| compound | space group | system | theory | remark | result |
|---|---|---|---|---|---|
| YFI2 | P6_3/mmc | (11-20)-plane biaxial strain: +3%, cell clamped out of plane | HSE06+D3 | - | mean distance to the nearest neighbour 2.771 Å; shortest distance from F to its first shell of neighbours 2.354 Å; longest distance from F to its first shell of neighbours 2.454 Å |
| MgAu2Sn | Pm | - | SevenNet-l3i5 (machine-learned potential) | doubtful | shear modulus (Hill average) 10.35 GPa; Young's modulus (Hill average) 29.56 GPa; Poisson's ratio (Hill average) 0.429; longitudinal speed of sound in a polycrystal 2.789 km/s; transverse speed of sound in a polycrystal 0.985 km/s; elastic Debye temperature 121.0 K |
| CaYPd4Ga2 | P-6m2 | - | DFT-LDA | doubtful: it includes the strain energy of another functional's geometry | formation energy -0.82 eV/atom |
| Sc4CS3 | Cmmm | - | r2SCAN meta-GGA | - | phonon-limited resistivity at 300 K 27.0 μΩ cm |
| D022 VNi3 | I4/mmm | (001) plane strained biaxially by +1.5% | HSEsol | - | density of states within about 0.2 eV of the Fermi level 0.347 states/eV per atom; mean Fermi velocity 4.709 10⁵ m/s; energy relative to the unstrained cell 5.342 meV/atom; mean in-plane stress, positive in tension 5.256 GPa |
| GaAl2N2P | Cm | - | DFT (PBEsol) | - | volume 13.4 Å³/atom |
| BaPdSnSi2 | I4mm | - | OFR2 | - | volume 22.0 Å³/atom |
| In4NP3 | Cm | - | GFN1-xTB (tight binding) | - | volume 24.2 Å³/atom |